{"formula": "rock-salt lithium chloride", "xc": "r2SCAN", "electronic contribution to the dielectric constant": 2.83, "measured": "electronic permittivity = 2.7 (table mostly at 300 K)"}
{"formula": "natalyite (NaVSi2O6)", "xc": "PBE", "formation energy per atom [eV atom⁻¹]": -2.51}